Formula	Space group	Case	Functional	Remark	ε$_{s}$	lab value
ordered ZnS$_{0.5}$Se$_{0.5}$	C2	-	DFT (PBEsol)	-	9.7	-
monoclinic aluminum orthoniobate	-	+1% biaxial strain in the (001) plane	DFT (PBEsol)	-	13.8	unstrained AlNbO4 (C2/m): static permittivity = 12 (ceramic, microwave frequency)
ferroelectric orthorhombic hafnium dioxide	-	+3.6% shear strain between [100] and [010]	DFT (PBEsol)	-	22.6	HfO2 (orthorhombic ferroelectric, Pca21): static permittivity = 30 (approximate value, polycrystalline film)
strontium metaniobate (SrNb$_{2}$O$_{6}$)	C2/m	-	DFT (PBEsol)	-	15.3	SrNb2O6 (P21/c): static permittivity = 20.1 (ceramic, at microwave frequency)
K$_{2}$CdGeS$_{4}$	C2	on the lattice of K2CdSnS4	r2SCAN meta-GGA	-	10.5	-
NaCaSeCl	R3m	-	DFT (PBEsol)	-	9.3	-
cesium hexafluoroaurate(V) (CsAuF$_{6}$)	R$\bar{3}$	-2% biaxial strain in the (10-10) plane	DFT (PBEsol)	-	5.0	-
BeZnTe$_{2}$	I$\bar{4}$2d	-	DFT (PBEsol)	-	10.1	-
CsRbNa$_{2}$Se$_{2}$	P4mm	-	r2SCAN+D3(BJ)	-	7.7	-
sodium hydrogen fluoride (NaHF$_{2}$)	Pnnm	-	r2SCAN+D3(BJ)-ATM	-	4.9	-
NaRhS$_{2}$	P$\bar{3}$m1	-1% uniaxial strain along [11-20]	r2SCAN+D3(BJ)-ATM	-	11.8	-
KInO$_{2}$	P6$_{3}$/mmc	+2% biaxial strain in the (11-20) plane, other dimensions held	N12	-	11.5	-
LiZn$_{2}$GaS$_{4}$	I$\bar{4}$2m	at 5 GPa	r2SCAN meta-GGA	-	7.5	-
RaSrSTe	R3m	+1% uniaxial strain along [0001]	r2SCAN meta-GGA	-	12.1	-
baddeleyite-type TaNO	-	-1% biaxial strain in the (001) plane	DFT (PBEsol)	-	25.3	-
Sr$_{5}$AsP$_{7}$	Cm	-	r2SCAN meta-GGA	-	16.8	-
ordered Mg$_{0.8}$Hg$_{0.2}$O	C2/m	-	DFT (PBEsol)	-	17.5	-
Mg2Zn2STe3	Cm	-	DFT (PBEsol)	doubtful	9.8	-
K$_{2}$SnSe$_{3}$	P$\bar{1}$	-1% biaxial strain in the (001) plane	DFT (PBEsol)	-	8.9	-
Al$_{2}$PSbO$_{8}$	Cmmm	-	r2SCAN meta-GGA	-	11.6	-
Mg$_{4}$SbPN$_{6}$	Cm	-	r2SCAN meta-GGA	-	8.9	-
Cu$_{2}$CaCl$_{4}$	P$\bar{4}$2m	-	DFT (PBEsol)	-	6.7	-
palladium(IV) fluoride (PdF$_{4}$)	Fdd2	+0.8% biaxial strain in the (001) plane	DFT (PBEsol)	doubtful	5.9	-
tetragonal scheelite bismuth orthovanadate	I4$_{1}$/a	-1.5% biaxial strain in the (110) plane	r2SCAN meta-GGA	-	58.5	unstrained BiVO4 (monoclinic scheelite): static permittivity = 68 (ceramic, at microwave frequency)
YWN$_{3}$	R3c	-	DFT (PBEsol)	-	74.7	-
Li$_{2}$BaTiO$_{4}$	I$\bar{4}$2m	+1.5% uniaxial strain along [001], other dimensions held	DFT (PBEsol)	-	11.7	-
Sn3Pb5O12	P1	+1% biaxial strain in the (001) plane	DFT (PBEsol)	doubtful	28.3	-
Ti$_{2}$Ir$_{2}$BiSb	P$\bar{4}$m2	-	DFT (PBEsol)	doubtful	27.9	-
InVO4	Cmcm	-1.6% uniaxial strain along [100]	r2SCAN meta-GGA	-	8.8	-
MgZnS2	Pna21	+0.5% biaxial strain in the (001) plane	DFT (PBEsol)	-	7.9	-
Mg4ZnO5	I4/mmm	-	DFT (PBEsol)	-	12.1	-
zincblende beryllium monosulfide	F$\bar{4}$3m	-	DFT-LDA	-	7.2	-